According to hybrid DFT (HSE06), AgCd₄Ga₂NaSe₈ (space group Pm, monoclinic) has a highest zone-centre vibration of the computed cell of 258.1 cm⁻¹ and an energy of mixing from AgCd2GaSe4 and NaCd2GaSe4 in the Pmn21 structure of 1.918 meV/atom. According to DFT (r2SCAN), CdN₁₂Zn (space group P1, triclinic) has a highest zone-centre vibration of the computed cell of 2226 cm⁻¹. At the DFT (r2SCAN) level, As₄BaNa₄Sr₃ (space group P4̄3m, cubic) shows a highest zone-centre vibration of the computed cell of 186.2 cm⁻¹ and an energy of mixing from NaSrAs and NaBaAs in the F-43m structure of 4.704 meV/atom. At the PET-MAD-S 1.6 (machine-learned potential) level, Sc2C (space group R-3m) shows a highest zone-centre vibration of the computed cell of 540.5 cm⁻¹. At the DFT-PBEsol level, Cs2KMoF6 (space group Fm-3m) shows a highest zone-centre vibration of the computed cell of 524.3 cm⁻¹. According to MACE-MPA-0 (machine-learned potential), MgHg4O5 (space group I-4) has a highest zone-centre vibration of the computed cell of 474.3 cm⁻¹. According to DFT-PBEsol, AgInSe₄Sn (space group I4̄, tetragonal) has a highest zone-centre vibration of the computed cell of 230.5 cm⁻¹. According to DFT (r2SCAN), BrClCuLi₄N (space group Imm2, orthorhombic) has a highest zone-centre vibration of the computed cell of 763.9 cm⁻¹ and an energy of mixing from Li4CuNBr2 and Li4CuNCl2 in the Immm structure of 3.784 meV/atom. According to r²SCAN+rVV10, Ge4I5Br3 (space group Cm) has a highest zone-centre vibration of the computed cell of 185.6 cm⁻¹ and an energy of mixing from GeI2 and GeBr2 in the P-3m1 structure of 6.497 meV/atom. According to DFT (r2SCAN), Ag₂BiBr₃Cl₃Na (space group P1, triclinic) has a highest zone-centre vibration of the computed cell of 229.0 cm⁻¹ and an energy of mixing from NaAg2BiBr6 and NaAg2BiCl6 in the R3 structure of 3.218 meV/atom. According to DFT-PBEsol, Cd₃HgS₄ (space group P4̄3m, cubic) has a highest zone-centre vibration of the computed cell of 284.2 cm⁻¹ and an energy of mixing from CdS and HgS in the F-43m structure of 2.326 meV/atom. According to DFT (r2SCAN), Cu₄GeSe₆Si (space group Cm, monoclinic) has a highest zone-centre vibration of the computed cell of 412.9 cm⁻¹ and an energy of mixing from Cu2GeSe3 and Cu2SiSe3 in the Imm2 structure of -1.370 meV/atom.